Simulation summary

crystal  space group  system  functional  remark  result
gas-phase reaction CoCp(chd) + H2 → CoH(chd) + CpH  -  chd: 1,3-cyclohexadiene  transition-state theory on ωB97M(2)//PBE0-D3(BJ)  not checked against measurements; the saddle lies below the separated products; far from the other functionals; the products need a change of spin; oxidative addition wasn't searched  log10 of the pseudo-first-order rate constant in s⁻¹ at 100 Pa of co-reactant and 200 °C -32.5; log10 of the pseudo-first-order rate constant in s⁻¹ at 100 Pa of co-reactant and 300 °C -25.0; log10 of the pseudo-first-order rate constant in s⁻¹ at 100 Pa of co-reactant and 400 °C -19.7
two-atom system of uncharged V and Se in free space  -  lowest state found, E(AB) − E(A) − E(B)  scalar-relativistic CCSD(T)  not checked against measurements  energy relative to the separated atoms at R = 0.4 Å 2614.0 eV; energy relative to the separated atoms at R = 0.45 Å 1817.9 eV; energy relative to the separated atoms at R = 0.5 Å 1302.0 eV; energy relative to the separated atoms at R = 0.6 Å 727.8 eV; energy relative to the separated atoms at R = 0.7 Å 442.7 eV; energy relative to the separated atoms at R = 0.8 Å 279.0 eV
dissociative attachment of a free electron to an isolated HfI molecule producing Hf and I⁻  -  -  r2SCAN-D4//ωB97X-D3(BJ)  not checked against measurements; an atom's spin-orbit lowering may be too small  thermodynamic threshold energy at 0 K 0.49 eV
interstitial hydrogen in amorphous indium gallium zinc oxide (In:Ga:Zn = 1:4:1)  -  mean of the values at the individual sites  HISS  a learned potential made the glass; not checked against measurements; leaves out levels buried in the valence band, so may be too shallow; some of its traps are shallow in r2SCAN, and may ionise in a larger cell  filled Kohn-Sham defect level relative to the conduction band minimum (charge -1, as a hydroxyl beside two trapped electrons) -1.89 eV
gaseous RhH(CH2CHCH2)(NH2)(CO)2  -  -  ωB97X-D3(BJ)  a species has a lower, rearranged form  dipole moment 1.78 D
oxygen vacancy near the GeO2/Ge(001) interface  -  0.6 Å into the amorphous GeO2 from interface 1, total charge 0, reaction: Ge-Ge + H2 → Ge-H + H-Ge  r2SCAN+rVV10 + transition-state theory with a kT/h prefactor  one path at one site in one model; the bonds that change differ from those named; may include a change elsewhere in the stack; not checked against measurements  common logarithm of the forward rate coefficient in s⁻¹, with zero-point correction, at 125 °C 0.2; common logarithm of the forward rate coefficient in s⁻¹, with zero-point correction, at 400 °C 5.6; log10 of the reverse-reaction rate per second with zero-point vibrational energy correction, 125 °C -8.1; log10 of the reverse-reaction rate per second with zero-point vibrational energy correction, 400 °C 0.7
electron attachment to an isolated P(SiH3)3 molecule with dissociation into neutral P(SiH3)2 and the SiH3⁻ anion  -  -  PBE0-D3(BJ)//ωB97X-D3(BJ)  not checked against measurements  thermodynamic threshold energy at 0 K 1.77 eV
α-quartz silica  P3_221, trigonal  cadmium-for-silicon substitution (Cd_Si)  r2SCAN  this charge state isn't settled  nearest-neighbor Cd-O distance (charge state +3) 2.10 Å; magnitude of the Cd displacement from its lattice site for defect charge +3 2.25 Å; nearest-neighbor Cd-O distance (charge state +2) 2.04 Å; magnitude of the Cd displacement from its lattice site for defect charge +2 2.10 Å; nearest-neighbor Cd-O distance (charge state 0) 2.00 Å; magnitude of the Cd displacement from its lattice site for defect charge 0 0.56 Å
gaseous GeMe3I  -  name: iodotrimethylgermane  B2GP-PLYP-D3(BJ)//ωB97X-D3(BJ)  not checked against measurements; probably a little low, as the bonds to iodine come out too short  negative-ion vertical detachment energy (ion made up of loosely held fragments) 3.30 eV
cobalt disilicide  Fm-3m, cubic  unsupported nanowire of diameter 1.2 nm with its axis along [100], made, 48 atoms per unit cell, composition Co16Si32  PBEsol on rescaled r2SCAN geometries  this method missed its lab check on elements' work functions  work function 4.61 eV
amorphous In-Ga oxide (In:Ga = 2:1)  -  In atom (bonded to 6 O; to 7 O without the defect; 3.93 Å from the defect) at interstitial H (charge +1; as a hydroxyl; nearest metals Ga at 2.5 Å, Ga at 2.6 Å, Ga at 2.6 Å, In at 2.8 Å and In at 2.9 Å)  HSE06 on r2SCAN geometries  such values missed their lab check, which had only other elements; a learned potential made the glass  ¹¹⁵In nuclear quadrupole coupling constant (C_Q) -154 MHz
gaseous Bi(vinyl)  -  name: vinylbismuth  binary-encounter-Bethe (BEB) theory on Hartree-Fock orbitals with an ωB97M-V threshold  not checked against measurements  total electron-impact ionization cross section at 50 eV 10.1 Å²; total electron-impact ionization cross section at 70 eV 10.0 Å²; total electron-impact ionization cross section at 100 eV 9.26 Å²; total electron-impact ionization cross section at 200 eV 6.85 Å²; total electron-impact ionization cross section at 500 eV 3.82 Å²; total electron-impact ionization cross section at 1000 eV 2.27 Å²